Computed values

amorphous InGaZnO₄, H atom (neighbours Zn at 1.71 Å (which has 4 O), In at 2.21 Å (5 O); nearest O at 2.57 and 2.63 Å) with the most spin in its sphere at interstitial H (charge 0; as H on metal; nearest metals Zn at 1.7 Å, In at 2.2 Å, Ga at 2.7 Å, Ga at 3.1 Å and Ga at 3.2 Å) by DFT (r2SCAN) (remark: a learned potential made the glass; the structure isn't a minimum in HSE06; this form is never the stable one in HSE06) -> l = 0 component of the spin population in the atom's PAW augmentation sphere 0.181 electrons